Simulation summary

[DFT (PBE)] monoclinic GeSi2O6 in #5, +1.5% (010) biaxial strain, out-of-plane dimension fixed (remark: doubtful): distance from O to its farthest first-shell neighbor = 1.771 Å
[DFT (PBEsol)] orthorhombic TaOTe in #31, external pressure of 2.5 GPa: distance from O to its farthest first-shell neighbor = 2.042 Å, change in cell volume = -1.990 %
[DFT (PBEsol)] monoclinic HfMo2O8 in #15, +2% equibiaxial strain in (001): distance from O to its farthest first-shell neighbor = 2.386 Å, lattice strain perpendicular to the (001) planes = -1.375 %
[DFT (PBEsol)] YLuSi2O7 in C2, at 3 GPa: distance from O to its farthest first-shell neighbor = 1.636 Å, change in cell volume = -2.011 %
[DFT (PBE)] monoclinic ordered Ta0.25Nb0.75O2 in #12, -2% [100] uniaxial strain: distance from O to its farthest first-shell neighbor = 2.087 Å, average transverse strain = 0.790 %
[DFT (PBEsol)] Mg2Zn3O5 in Imm2, -2% uniaxial strain along [100]: distance from O to its farthest first-shell neighbor = 1.980 Å, average transverse strain = 0.698 %
[DFT (PBEsol)] monoclinic GaNbO4 in #12, +1.5% equibiaxial strain in (010): distance from O to its farthest first-shell neighbor = 2.213 Å, lattice strain perpendicular to the (010) planes = -1.205 %
[r2SCAN meta-GGA] Na2TaNbO6 in Pmm2: distance from O to its farthest first-shell neighbor = 2.121 Å
[DFT (PBE)] orthorhombic Ta2O5 in #59: distance from O to its farthest first-shell neighbor = 2.222 Å
[DFT (PBEsol)] Na2CaSnO4 in C2/m, -0.8% biaxial strain in the (010) plane: distance from O to its farthest first-shell neighbor = 2.582 Å, lattice strain perpendicular to the (010) planes = 0.335 %
[DFT (PBEsol)] sinoite (Si2N2O), external pressure of 4 GPa: distance from O to its farthest first-shell neighbor = 1.628 Å, change in cell volume = -3.373 %
[DFT (PBEsol)] Y3TaO7 in Cmcm, at 4 GPa: distance from O to its farthest first-shell neighbor = 2.327 Å, change in cell volume = -2.201 %